Computed values

compound; symmetry; system; functional; remark; result
trigonal CTa2; P-3m1; indium atom occupying a tantalum lattice site; r2SCAN; -; "Bader charge of In 0.25 e; magnetic moment of In 0 μB; relaxation volume 3.2 Å³; shortest In-C distance 2.46 Å; shortest In-Ta distance 2.86 Å"
In-O bond cleavage of cluster In(OH)2(H2O)-OIn(OH)2(H2O) (modelling In2O3) by aqueous oxalic acid; -; 3 additional explicit water molecules, 1 M etchant, pathway in which the metal first binds the incoming group; r2SCAN-D4/SMD//B3LYP-D4; "this method missed its lab check; includes the metal's uptake of water; the metal may hold too few waters; forms with a further bridge, which can be much lower, were left out"; Gibbs energy of the product complex relative to the separated reactants (25 °C) -124.6 kJ/mol
zinc-blende SiGe; F-43m; C on Si's site next to interstitial H, an ordered alloy, net spin 0 μB at charge +1 and 1 μB at charge 0; DD-r2SCAN; "the same atoms are lower as another defect; such barriers missed their lab check, and real ones can be far lower"; "classical capture barrier from the configuration-coordinate curves (hole capture at charge 0) 0.00 eV; Marcus capture barrier (hole capture at charge 0) 0.00 eV"
hexagonal La2O3; -; chromium atom occupying a lanthanum lattice site, charge -2, spin 5/2, about C1 symmetry, nucleus: Cr with 2 O at 2.03 Å, part of the defect and with the most spin; HSE06; "not checked against measurements; this charge is never the stable one; the ground state is unsure"; "quadrupole coupling eQVzz/h of ⁵³Cr 31.1 MHz; field-gradient asymmetry η 0.58"
amorphous Ga-Zn-O with Ga:Zn = 2:1; -; O atom (neighbours Ga at 1.84 Å (which has 4 O), Ga at 1.84 Å (5 O), Zn at 2.05 Å (4 O)), no defects, quench #5, broadening = 1 eV, energy calibrated to expt. ZnO peak; LAK with a full core hole on r2SCAN geometries; "such values missed their lab check; a learned potential made the glass"; "onset of the O K-edge absorption (where the cross-section reaches 0.25 Mb) 532.34 eV; centroid of the O K-edge absorption (over 528 to 548 eV) 538.67 eV; peak energy of the O K-edge absorption (1st of 2 peaks) 534.9 eV; peak energy of the O K-edge absorption (2nd of 2 peaks) 537.8 eV"
germanium dangling bond with two Si back-bonds and one Ge back-bond near the SiO2/Si0.5Ge0.5(001) interface, Si0.5Ge0.5 relaxed; -; 0.9 Å into the Si0.5Ge0.5 from interface 1, total charge 0, reaction: Ge• + HCl → Ge-Cl + H; r2SCAN; "one path at one site in one model; an end point may not be fully relaxed; not checked against measurements"; reaction energy from separated reactants to separated products 1.09 eV
gaseous CrO2H(NMe2); -; name: (dimethylamido)hydridodioxochromium; r2SCAN-D4//ωB97X-D3(BJ); not checked against measurements; vertical ionization energy 9.83 eV
CoCp2 adsorbed on Co/Si-terminated CoSi(100) precovered with 5.1 CH3 per nm²; -; 1.56 nm² cell; r2SCAN+rVV10//rev-vdW-DF2; "the same calculation in rev-vdW-DF2 missed its lab check on clean surfaces; the energy of spin polarization is rev-vdW-DF2's; the slab's lower magnetic state isn't used"; change in adsorption energy from the clean surface (positive if weaker) 0.69 eV
monoclinic-phase (001) HfO2 on top of a-SiO2; -; "Hf atom (bonded to 6 O at 2.02 to 2.81 Å; 3.1 Å from the defect's centre; 1.1 Å into the monoclinic HfO2 from the interface) at an O vacancy (charge -2; 3.4 Å into the monoclinic HfO2 from the interface) in a stack"; HSE06; one small model of the interface; intrinsic-atomic-orbital (IAO) charge of Hf (ground state) 1.38 e
corundum-type Ga2O3; -; lanthanum atom occupying a gallium lattice site, neutral, La relaxed off-center, defect concentration 1 × 10²⁰ cm⁻³; HSE06 (partly with r2SCAN force constants) + T-matrix and Boltzmann transport; "the same calculation in r2SCAN missed its lab check; the change in the bonds probably reaches beyond the atoms calculated"; "mean phonon-defect scattering rate (1.5 THz) 1.9 ns⁻¹; mean phonon-defect scattering rate (2 THz) 9.4 ns⁻¹; mean phonon-defect scattering rate (3 THz) 110 ns⁻¹; mean phonon-defect scattering rate (4 THz) 110 ns⁻¹; mean phonon-defect scattering rate (6 THz) 92 ns⁻¹; mean phonon-defect scattering rate (8 THz) 160 ns⁻¹"
polar orthorhombic (Pca21) HfO2 with Mg on 6.25% of the cation sites and compensating vacancies on 3.12% of the O sites; -; (111)-oriented film at +2% epitaxial strain, biaxial, one Hf30Mg2O62 special quasirandom structure, uniform switching through the Pbcm phase, oxygen ions passing through the cation planes; PBEsol; not checked against measurements; "switching barrier 178.4 meV per formula unit; energy of the reversed state relative to the start, with the dopants left in place 22.7 meV per formula unit; spontaneous polarization (half the charge switched along c) 71.6 μC/cm²"
amorphous In-Ga-O with In:Ga = 1:5; -; "In atom (bonded to 5 O; to 6 O without the defect; 2.19 Å from the defect) at an O vacancy (charge 0; the missing O was bonded to 1 In and 2 Ga; nearest metals Ga at 1.5 Å, Ga at 1.7 Å, In at 2.2 Å, Ga at 3.5 Å and Ga at 3.6 Å)"; LAK on r2SCAN geometries; "such values missed their lab check, which had only other elements; a learned potential made the glass"; quadrupole coupling C_Q of ¹¹⁵In -183 MHz